compound; space group; functional; formation energy [eV per atom]
Co2RhZnC; P4/mmm; SevenNet-0 (machine-learned potential); -0.10